At the B2GP-PLYP-D3(BJ)//ωB97X-D3(BJ) level, the gas-phase dissociative electron attachment e⁻ + AlMe2(StBu) → AlMe(StBu)⁻ + CH3 (remark: not checked against measurements) shows a reaction threshold energy from thermochemistry at 0 K of 2.06 eV. According to ωB97M-V//ωB97X-D3(BJ), the gas-phase dissociative electron attachment e⁻ + BHMeCl → BHMe⁻ + Cl (remark: not checked against measurements) has a reaction threshold energy from thermochemistry at 0 K of 5.38 eV.